DFT results

r2SCAN+rVV10 gives Rb2PaI2Br4 [I4/mmm] an in-plane (ab) electron effective mass of 34 m_e. r2SCAN+rVV10 gives C7H8Cl2O4 [C2] an electron mass in a direction 18° away from the perpendicular to the b–c plane of 4.4 m_e, an electron effective mass m_e* along the b direction of 13 m_e and an effective electron mass at 18° to the c direction of 26 m_e. r2SCAN+rVV10 gives Tl2Tb2HfS6 [C2/m] an electron effective mass m_e* along the b direction of 0.38 m_e, a m_e* at 4° from [101] of 1.9 m_e and a m_e* at 5° from [10−1] of 2.6 m_e. r2SCAN meta-GGA predicts that K2(ClF4)(HF2) [P-1] has a m_e* at 23° from [110] of 7.3 m_e and a m_e* at 17° from [111] of 18 m_e.